InNi2Mg in P63/mmc / WC / theoretical band gap: 0.00 eV
NiAs-type titanium monosulfide, -0.8% biaxial strain in the (10-10) plane / HISS / theoretical band gap: 0.00 eV